DFT results

Crystal  Symmetry  System  Functional  Remark  Result  measured
Pt2Si3  P63/mmc  (10-10) surface, slab: large  BEEF-vdW, on RPBE's structures  -  adsorption energy of H by BEEF-vdW -0.55 eV; adsorption energy of CO by BEEF-vdW -0.58 eV; adsorption energy of H less that of CO by BEEF-vdW 0.03 eV  -
Ba2Sb  I4/mmm  (001) surface  r²SCAN+rVV10  -  work function 1.64 eV  -
ZnV2O6  Ccce  -  r²SCAN+rVV10  -  formation energy -2.26 eV per atom  -
forsterite (Mg2SiO4)  Pnma  -  r2SCAN  -  formation energy -3.09 eV per atom  formation enthalpy -2174 kJ/mol (298 K)
Mg2Ni4Ir9Cu5  R3m  (10-17) surface  r2SCAN  -  surface energy 2.10 J/m²  -
BeGaAsTe  R3m  -  r2SCAN  -  net magnetic moment 0.00 μB per atom  -
Ag8Cu8Al15SbS32  P-4  -  r²SCANh  -  formation energy -0.89 eV per atom  -
CuZnS2  I-42d  slab: large  RPBE  +0.45 eV on another face  adsorption energy of HCOO by RPBE 0.04 eV  -